| Crystal | Symmetry | Functional | Frequency of the lowest Γ-point optical mode (negative values denote imaginary frequencies) [cm⁻¹] |
|---|---|---|---|
| Cd4SnTe5 | Immm | PET-OMAD-S (machine-learned potential) | 33.35 |